Compound; System; Method; Remark; Fermi-level density of states of cation layer 1 [per eV per cation]; Fermi-level density of states of cation layer 2 [per eV per cation]; Fermi-level density of states of cation layer 3 [per eV per cation]; Fermi-level density of states of cation layer 4 [per eV per cation]; Fermi-level density of states of cation layer 5 [per eV per cation]; Fermi-level density of states of cation layer 6 [per eV per cation]
short-circuited Pt(111)/Hf0.5Zr0.5O2(111)/Pt(111) capacitor with the film in the ferroelectric Pca2_1 phase; 6 cation planes thick, ordered alloy, fcc Pt strained to fit the film, abrupt single-domain model, polarization counted from cubic fluorite, with W in place of all the outermost cations and 1 O added for each outermost cation at its top interface, polarized away from the top interface, planes counted from the interface that the polarization points away from; r²SCAN+rVV10; "not checked against measurements; an electrode reconstructed; the film became distorted at an interface"; 0.82; 0.0087; 0.00038; 0.00015; 0.0023; 0.039
polar o-phase (Pca21) Hf0.5Zr0.5O2(001) with RuAl(110) top and bottom contacts shorted together; 8 cation planes thick, ordered alloy, CsCl-type RuAl strained to fit the film, abrupt single-domain model, polarization counted from cubic fluorite, with 1/2 O added for each outermost cation at its top interface, polarized away from the top interface, planes counted from the interface that the polarization points away from; r²SCAN+rVV10; not checked against measurements; 0.029; 0.0012; 9.8e-05; 8.4e-06; 3.8e-05; 0.00045